First-principles data

crystal, symmetry, method, remark, formation enthalpy [eV per atom]
Cs3As5O9, P31m, DFT-PBEsol, -, -1.49
LaTaO4 (lanthanum tantalate), P2_1/c, DFT-PBEsol, -, -3.17
cubic cesium lead bromide, Pm-3m, revPBE+D3(BJ), -, -1.54
HfTi3Si4, Pm, MACE-MPA-0 (machine-learned potential), -, -0.77
titanium molybdenum telluride TiMoTe4, P-6m2, DFT (LDA), doubtful: it includes the strain energy of another functional's geometry, -0.40
GeC, P3m1, PBEsol+D3(BJ), -, 0.34
Sc3C2I, P-3m1, WC, -, -0.81
In3Au, Fm-3m, DFT-PBE, -, 0.00
In3GaSb4, Cm, AM05, doubtful: it includes the strain energy of another functional's geometry, -0.07
In2AlNAs2, P3m1, DFT-PBEsol, -, -0.06
tin lead silicide Sn2PbSi, R3m, RPBE, -, 0.22
In4Al2As5Sb, P1, DFT-PBEsol, doubtful: it relaxed to a cell whose proportions differ from the given one's by over 8%, -0.20